First-principles data

PBEsol+SOC gives tetragonal TiTa2(110) surface in I4/mmm (11.6 Å film) a surface formation energy of 2.4 J/m².

PET-OMat-S (machine-learned potential) gives tetragonal YMn2Si2(100) surface in I4/mmm (5.8 Å film) a surface formation energy of 1.9 J/m².

LDA predicts that Sc incorporated on the Bi sublattice (Sc(Bi)) (site 2 of 2) in trigonal GeBi4Te7 in P-3m1 (1 in 12) (remark: doubtful: it includes the strain energy of another functional's geometry) has a substitutional energy of -2.2 eV.

r2SCAN+D3(BJ) gives a neutral F vacancy in Na2SnF6 in P-31m (27-atom cell) a net spin magnetisation per cell of 1 μB and a max. atomic spin moment m_s of 0.151 μB.

r²SCAN gives orthorhombic Hf3Mo2Pd in Cmmm an average DOS within approximately ±0.2 eV of the Fermi level of 0.953 states/eV per atom.

PBEsol predicts that tetragonal Nb4Mo3Cr(110) surface in P4/mmm (6.7 Å film) has a mean nearest-neighbour distance of 2.681 angstrom, a z_max − z_min of the slab's atomic positions of 4.452 angstrom and a minimum interatomic distance of 2.558 angstrom.

r²SCAN gives a neutral vacant Cd site (Va(Cd)) (site 1 of 3) in monoclinic Cd5S3Se2 in C2 (30-atom cell) a mean outward NN displacement Δr around the defect of -0.421 angstrom and a largest atomic shift in the host crystal of 0.903 angstrom.

r2SCAN+SOC predicts that Zr incorporated on the Hf sublattice (Zr(Hf)) in trigonal HfTa5C6 in P-3m1 (1 in 4) has an average DOS within approximately ±0.4 eV of the Fermi level of 0.289 states/eV per atom.

HISS predicts that MgNi6Ge6 in P6/mmm has a calculated band gap of 0.0 eV.

r2SCAN+SOC gives tetragonal BaLa4(101) surface in I4/mmm (7.3 Å film) a work function Φ of 2.7 eV.

r2SCAN+SOC gives TaSnSe2 in P63/mmc (remark: doubtful) an average DOS within approximately ±0.4 eV of the Fermi level of 0.378 states/eV per atom.

r²SCAN gives a neutral vacant C site (Va(C)) in tetragonal Y4CSn2 in I4/mmm (35-atom cell) a mean outward NN displacement Δr around the defect of 0.074 angstrom and a largest atomic shift in the host crystal of 0.277 angstrom.

optB88-vdW predicts that orthorhombic Ta5WRu6 in Immm (remark: doubtful: it includes the strain energy of another functional's geometry) has a formation energy of -0.3 eV per atom.

r²SCAN gives a neutral vacant W site (Va(W)) in orthorhombic WMoRh2Co4 in Amm2 (32-atom cell) an average DOS within approximately ±0.4 eV of the Fermi level of 0.808 states/eV per atom, a spin polarization near the Fermi level of -27.27 %, a net spin magnetisation per cell of 18.2 μB and a max. atomic spin moment m_s of 1.646 μB.

HSEsol predicts that monoclinic La6PSb5(010) surface in C2/m (6.8 Å film) (remark: doubtful: it includes the strain energy of another functional's geometry) has a surface formation energy of 1.1 J/m².

LDA gives monoclinic BaSrCuO3 in C2/c (remark: doubtful: it includes the strain energy of another functional's geometry) a ΔH_mix relative to Ba2CuO3 (Immm) and Sr2CuO3 (Immm) of 28.37 meV atom⁻¹.

PET-MAD-S 1.6 (machine-learned potential) gives BaScAuS3 in Cmcm a formation energy of -1.7 eV per atom.

TASK gives Te incorporated on the As sublattice (Te(As)) (site 1 of 3) in trigonal In5Al3P5As3 in P3m1 (1 in 9) a calculated widest gap in the density of states around E_F of 1.609 eV and a calculated energy of the lowest unoccupied state relative to the highest occupied state of 0.000 eV.

GAM gives Ca2MnRe3O16 in Cm a reciprocal of the direction-averaged inverse hole effective mass of 5.180 m_0.

TASK gives orthorhombic Sr2HfTe4 in Pbam an electron effective mass m* of 0.53 m_0.

r²SCAN gives a neutral native Au interstitial (Au(i)) in orthorhombic Ba6Au2Al in Fmmm (27-atom cell, from the pure elements) a defect formation energy of -1.1 eV.

MACE-MPA-0 (machine-learned potential) gives rhombohedral Sc4Rh2CuZn in R-3m a lowest zone-centre optic mode frequency (negative when imaginary) of 67.19 1/cm.

PBEsol gives Li incorporated on the Pd sublattice (Li(Pd)) in tetragonal SrRhPdP2 in I-4m2 (1 in 5) a substitutional energy of -0.2 eV.

r²SCAN predicts that orthorhombic Mg3HfTi2Pd6 in Cmmm has a formation energy of -0.7 eV per atom.